Calculated properties

[HSE06+D3] Cu2Se3SnTeZn [P1, no. 1]: calculated least direct gap = 0.95 eV, calculated band gap with spin-orbit coupling = 0.82 eV, density = 5.95 g/cm³, energy above competing phases = 15 meV/atom
[r²SCAN+rVV10] PdSO3 [P21/m]: bulk modulus = 49 GPa
[HSE06] AgInSe3Zn [C2221, no. 20]: net magnetic moment = 0.00 μB/atom
[r²SCAN+rVV10] Ca2Cl7Cs3 [I4/mmm, no. 139]: formation energy = -2.63 eV/atom
[HSE06] Ba4Zr3TiO12 [I4mm]: calculated band gap = 4.15 eV
[r2SCAN] B2OsW2(210) [Pnnm, no. 58]: work function = 5.01 eV
[r2SCAN] Ir2Nd5Pb(001) [I4/mcm, no. 140]: surface energy = 0.78 J/m2
[RPBE] CeNi2Si2(103) [I4/mmm, no. 139]: adsorption energy of H by RPBE = -0.351 eV, adsorption energy of CO by RPBE = -1.16 eV, adsorption energy of H less that of CO by RPBE = 0.81 eV
[HSE06] Cr3KO8 [C2/m, no. 12]: calculated least direct gap = 3.38 eV, density = 2.91 g/cm³, energy above competing phases = 6 meV/atom
[r²SCAN+rVV10] SiTe [R3m]: bulk modulus = 43 GPa
[HSE06] Cu2SeSnTe3Zn [P1, no. 1]: calculated least direct gap = 0.68 eV, calculated band gap with spin-orbit coupling = 0.43 eV
[r2SCAN] Nb4Re [R-3m, no. 166]: net magnetic moment = 0.00 μB/atom
[r2SCAN] Co4B3 [C2/c]: shear modulus = 132 GPa, Young's modulus = 339 GPa
[r2SCAN] Pd6B [C2/c]: net magnetic moment = 0.00 μB/atom
[an optimally tuned hybrid (PBE-based)] B2O4Sr [Pbcn, no. 60]: tuned share of exact exchange at short range = 36.4 %, spread of the Wannier function that it's tuned on = 1.11 Å²
[r²SCAN+rVV10] K2Sc2Bi2S [I4/mmm]: volume = 30.9 Å³/atom